Crystal & Symmetry & Case & Theory & Remark & Result \\
\hline
silica & C222$_{1}$ & ε$_{biax}$ = -4.5% in the (100) plane & r²SCAN & - & strain-induced change in total energy 20.50 meV/atom; average of the two in-plane principal stresses (tension taken as positive) -4.849 GPa \\
ordered LaGa$_{0.5}$Al$_{0.5}$O$_{3}$ & C2/m & ε$_{biax}$ = -1% in the (001) plane & LDA & - & strain-induced change in total energy 3.110 meV/atom; average of the two in-plane principal stresses (tension taken as positive) -4.310 GPa \\
NiSiN$_{2}$ & P3m1 & +1.5% shear, axes [11$\bar{2}$0] and [0001] & PBE & doubtful: it includes the strain energy of another functional's geometry & strain-induced change in total energy 0.543 meV/atom \\
Co$_{3}$NiSi$_{4}$ & R3 & ε$_{biax}$ = -2% in the (11$\bar{2}$0) plane & PBEsol & doubtful & strain-induced change in total energy 12.07 meV/atom \\
Fe3Mn6GeSi2 & P-3m1 & -2.25% biaxial strain in the (0001) plane, other dimensions held & PBEsol & doubtful & strain-induced change in total energy 23.31 meV/atom \\
EuSrAsI & R3m & +4.5% shear, axes [1$\bar{1}$00] and [0001] & PET-OMat-S (machine-learned potential) & - & strain-induced change in total energy 3.985 meV/atom; shear stress 0.818 GPa \\
fcc aluminum & - & ε$_{biax}$ = -1% in the (001) plane & MACE-MPA-0 (machine-learned potential) & - & strain-induced change in total energy 1.114 meV/atom; average of the two in-plane principal stresses (tension taken as positive) -1.097 GPa \\
zinc blende cadmium sulphide & - & ε$_{biax}$ = +1.5% in the (110) plane & Stillinger-Weber (force field) & - & strain-induced change in total energy 4.596 meV/atom; average of the two in-plane principal stresses (tension taken as positive) 1.945 GPa \\
hafnia & P4$_{2}$/nmc & uniaxial [001] strain of -2% & PET-OMat-S (machine-learned potential) & - & strain-induced change in total energy 3.857 meV/atom; tension-positive uniaxial stress -5.772 GPa \\
tetragonal BTO & - & uniaxial [100] strain of -0.5% & rigid-ion Morse (force field) & doubtful & strain-induced change in total energy 0.135 meV/atom; tension-positive uniaxial stress -0.667 GPa \\
21R-silicon carbide & - & ε$_{biax}$ = -0.8% in the (10$\bar{1}$0) plane & MEAM (force field) & - & strain-induced change in total energy 1.988 meV/atom; average of the two in-plane principal stresses (tension taken as positive) -3.862 GPa \\
yttrium niobate & P2$_{1}$/c & ε$_{biax}$ = -1% in the (100) plane & PET-OMAD-S (machine-learned potential) & - & strain-induced change in total energy 2.397 meV/atom; average of the two in-plane principal stresses (tension taken as positive) -2.974 GPa \\